Simulation summary

We ran r2SCAN+rVV10 on the etch step (*Si)(*SiH)SiF2 + HF(g) + H2O(g) → (*Si)SiF3 + *SiH2 + H2O(g) (HF breaking the Si-Si chain bond, with H2O as the proton's relay; once the site has reacted with 1 HF) on Si(110) with a monolayer of H (one on each outermost Si atom) (cell area 1.25 nm²) and found that its Si-F distance at the transition state (a bond that the reaction forms) is 1.66 Å, its O-H distance at the transition state (a bond that the reaction forms) is 0.98 Å, its Si-H distance at the transition state (a bond that the reaction forms) is 1.79 Å, its F-H distance at the transition state (a bond that the reaction breaks) is 1.70 Å, its O-H distance at the transition state (a bond that the reaction breaks) is 1.24 Å and its Si-Si distance at the transition state (a bond that the reaction breaks) is 2.89 Å.
We ran r2SCAN+rVV10 on the etch step (*N)2(*NH)SiBr + HF(g) + H2O(g) → (*N)2(*NH)SiF + HBr(g) + H2O(g) (HF replacing Br, with H2O as the proton's relay) on β-Si3N4(0001) with NH2 and NH coverages of 6.0 and 6.0 nm⁻² (cell area 1.50 nm²) (remark: the saddle covers only part of the step) and found that its Si-F distance at the transition state (a bond that the reaction forms) is 2.84 Å, its O-H distance at the transition state (a bond that the reaction forms) is 1.48 Å, its Br-H distance at the transition state (a bond that the reaction forms) is 2.10 Å, its F-H distance at the transition state (a bond that the reaction breaks) is 0.99 Å, its O-H distance at the transition state (a bond that the reaction breaks) is 1.00 Å and its Si-Br distance at the transition state (a bond that the reaction breaks) is 4.39 Å.
We ran r2SCAN+rVV10 on the etch step (*O)2Si(OH)2 + HF(g) → (*O)2SiF(OH) + H2O(g) (HF replacing OH, with a neighbouring group of the surface as the proton's relay) on α-quartz SiO2(0001) with 9.7 OH per nm², all in geminal Si(OH)2 pairs (1.44 nm² supercell) and found that its Si-F distance at the transition state (a bond that the reaction forms) is 2.28 Å, its O-H distance at the transition state (a bond that the reaction forms, shorter of two) is 1.04 Å, its O-H distance at the transition state (a bond that the reaction forms, longer of two) is 1.07 Å, its F-H distance at the transition state (a bond that the reaction breaks) is 1.33 Å, its O-H distance at the transition state (a bond that the reaction breaks) is 1.47 Å and its Si-O distance at the transition state (a bond that the reaction breaks) is 1.74 Å.
We ran r2SCAN+rVV10 on the etch step (*Ge)(*GeH)(*Si)SiF + HF(g) → (*Ge)(*Si)SiF2 + *GeH2 (HF breaking the Si-Ge dimer bond) on H-terminated Si0.5Ge0.5(100)-(2×1) surface with one H per dimer atom (site with one Si atom initially bonded to one F (1.61 Å), one Si (2.36 Å) and two Ge (2.39, 2.45 Å), 1.22 nm² surface cell) (remark: one random arrangement of the alloy) and found that its Si-F distance at the transition state (a bond that the reaction forms) is 2.05 Å, its Ge-H distance at the transition state (a bond that the reaction forms) is 2.09 Å, its F-H distance at the transition state (a bond that the reaction breaks) is 1.00 Å, its Si-Ge distance at the transition state (a bond that the reaction breaks) is 2.99 Å and its lower bound on the transition state's imaginary frequency is 259 cm-1.
We ran r2SCAN+rVV10 on the etch step (*NH)2(*O)SiF + HF(g) → (*NH)(*O)SiF2 + *NH2 (HF breaking the Si-N back bond) on amorphous Si2N2O with NH2, OH and NH surface densities of 1.7, 3.4 and 3.4 nm⁻², respectively (reactant geometry at the Si center: r(Si-F) = 1.59 Å, r(Si-O) = 1.64 Å, r(Si-N) = 1.69, 1.71 Å, the 1.71 Å bond dissociates, in-plane cell area 1.18 nm²) (remark: one patch of a glass that a learned potential made; one site of one small amorphous model; the surface is metastable, as it has a lower form) and found that its Si-F distance at the transition state (a bond that the reaction forms) is 2.20 Å, its N-H distance at the transition state (a bond that the reaction forms) is 1.12 Å, its F-H distance at the transition state (a bond that the reaction breaks) is 1.37 Å, its Si-N distance at the transition state (a bond that the reaction breaks) is 1.82 Å and its lower bound on the transition state's imaginary frequency is 383 cm-1.